Calculations on monoclinic BeW2O7 (space group C2) with r2SCAN yield a net spin moment of 0.00 μB/atom.
Calculations on La4C3 (space group I-43d) with HSE06 yield a net spin moment of 0.00 μB/atom.
With rev-vdW-DF2, we obtain for trigonal CaCuI (space group P-3m1) a net spin moment of 0.00 μB/atom.
Calculations on trigonal MgPt2Al2 (space group P-3m1) with PBE yield a net spin moment of 0.00 μB/atom.
With r2SCAN, we obtain for cubic ScZrCuZn (space group F-43m) a net spin moment of 0.28 μB/atom.
Calculations on NaLiGa2Te4 (space group C2/c) with r2SCAN+rVV10 yield a net spin moment of 0.00 μB/atom.
Calculations on rucklidgeite (PbBi2Te4) with r2SCAN+rVV10 yield a net spin moment of 0.00 μB/atom.
With PBEsol, we obtain for orthorhombic Na2InPb (space group Pmmm) a net spin moment of 0.00 μB/atom.
With r2SCAN, we obtain for Zr2PoO6 (space group P-31m) a net spin moment of 0.00 μB/atom.
With r2SCAN, we obtain for trigonal Zr5AlC3H (space group P3m1) a net spin moment of 0.06 μB/atom.
Calculations on Rb2UTiO6 (space group P4mm) with r2SCAN yield a net spin moment of 0.00 μB/atom.
Calculations on trigonal NaPF6 (space group P312) with r2SCAN yield a net spin moment of 0.00 μB/atom.
Calculations on tetragonal SrIr2As2 (space group I4/mmm) with PBEsol yield a net spin moment of 0.00 μB/atom.
Calculations on monoclinic PbHSCl (space group C2/m) with r2SCAN+rVV10 yield a net spin moment of 0.00 μB/atom.
Calculations on tetragonal CuAlSn2P4 (space group I-4) with HSE06 yield a net spin moment of 0.00 μB/atom.
With r2SCAN+rVV10, we obtain for CsAlH4 (space group I41/amd) a net spin moment of 0.00 μB/atom.
Calculations on orthorhombic SrGa2Br5Cl (space group P212121) with r2SCAN+rVV10 yield a net spin moment of 0.00 μB/atom.
Calculations on Ti4MoRuB4 (space group P4/m) with r2SCAN yield a net spin moment of 0.00 μB/atom.
With r2SCAN+rVV10, we obtain for MS2-LiB (space group P63/mmc) a net spin moment of 0.00 μB/atom.
With r2SCAN, we obtain for B2 LuZn (space group Pm-3m) a net spin moment of 0.00 μB/atom.
With r2SCAN, we obtain for tetragonal Ir5PtBe3 (space group I4mm) a net spin moment of 0.00 μB/atom.
With r2SCAN, we obtain for orthorhombic Li4Si2H (space group Cmmm) a net spin moment of 0.00 μB/atom.
Calculations on cubic Cs2PdF6 (space group Fm-3m) with r2SCAN yield a net spin moment of 0.00 μB/atom.
Calculations on hexagonal BaGaH5 (space group P63/m) with r2SCAN yield a net spin moment of 0.00 μB/atom.
With r2SCAN, we obtain for orthorhombic CuSiPS (space group Pmn21) a net spin moment of 0.00 μB/atom.
With r2SCAN, we obtain for hexagonal SrMg2Ag3 (space group P6/mmm) a net spin moment of 0.00 μB/atom.
With r2SCAN+rVV10, we obtain for tetragonal LiBa2Bi2Sb (space group I4mm) a net spin moment of 0.00 μB/atom.
With r2SCAN+rVV10, we obtain for trigonal MgGa2Br8 (space group P-3m1) a net spin moment of 0.00 μB/atom.
Calculations on hexagonal AuCN (space group P6mm) with optB86b-vdW yield a net spin moment of 0.00 μB/atom.
With r2SCAN, we obtain for tetragonal YSeF (space group P4/nmm) a net spin moment of 0.00 μB/atom.
With r2SCAN, we obtain for MgGa2Ge2O8 (space group P21) a net spin moment of 0.00 μB/atom.
Calculations on RbSnSb (space group P63mc) with r2SCAN yield a net spin moment of 0.00 μB/atom.